Simulation summary

| formula | symmetry | case | functional | length of the most stretched Ta–N bond at 12.5% tensile strain [Å] | length of the most stretched Ta–N bond at 15% tensile strain [Å] | length of the most stretched Ta–N bond at 17.5% tensile strain [Å] | length of the most stretched Ta–N bond at 20% tensile strain [Å] | length of the most stretched Ta–N bond at 22.5% tensile strain [Å] | length of the most stretched Ta–N bond at 25% tensile strain [Å] |
|---|---|---|---|---|---|---|---|---|---|
| tantalum(III) nitride | P-6m2, #187 | WC structure, uniaxial tensile stress along [2-1-10] superimposed on a constant 8 GPa hydrostatic pressure, stress and strain measured from the pressurized state | r2SCAN | 2.303 | 2.322 | 2.342 | 2.362 | 2.378 | 2.393 |